Calculated properties

Fe14Pd44BeB (space group Pm)
functional: DFT (r2SCAN)
net magnetic moment μ: 1.0 μB/atom

Bi<sub>2</sub>SeS<sub>2</sub> (space group P321), (0001) surface plane
functional: r2SCAN+rVV10
surface formation energy: 0.1 J/m^2